compound, symmetry, method, calculated VBM–CBM gap [eV]
CdScAlSe3Te, P1, GW (G0W0@r²SCAN), 2.91